Si3C (P-4m2), neutral Si vacancy (next to 2 C), 32-atom cell, C-rich by r2SCAN => formation energy 1.37 eV